* TlCoRhF6 [P42nm]: PBE+U magnetic moment 0.3 μB/atom
* MnZnTe2 [P-4m2]: HSE magnetic moment 0.0 μB/atom